First-principles data

PtZr3S6Se2 [R-3m] (-1.6% uniaxial strain parallel to [0001]) was studied in HSE06, where its ⟨ε⊥⟩ equals 0.349 %.

Within rev-vdW-DF2, EuOBr [P4/nmm] (+1.6% uniaxial strain along [001]) is found to have a ⟨ε⊥⟩ of -0.299 %.

Zr3Pd2NiAl3 [P-62m] (-0.5% uniaxial strain parallel to [11-20]) was studied in r²SCAN, where its ⟨ε⊥⟩ equals 0.183 %.

Within r2SCAN+rVV10, HfNbS4 [P-3m1] (+2.4% uniaxial strain parallel to [1-100]) is found to have a ⟨ε⊥⟩ of -0.458 %.

Within r2SCAN+rVV10, Nb2MoSe4Te2 [P3m1] (-1% uniaxial strain along [1-100]) is found to have a ⟨ε⊥⟩ of 0.221 %.

Cd5Zn2S6Se [R3m] (-3% uniaxial strain parallel to [0001]) was studied in r²SCAN, where its ⟨ε⊥⟩ equals 0.959 %.

Within r²SCAN, In2Bi3Sb [P-6m2] (-1.5% uniaxial strain along [0001]) (remark: doubtful: the k-mesh, or the interpolation on it, may be too coarse) is found to have a ⟨ε⊥⟩ of 0.286 %.

NbVRu4Zn2 [P4/mmm] (+1% uniaxial strain parallel to [110]) was studied in r²SCAN, where its ⟨ε⊥⟩ equals -0.289 %.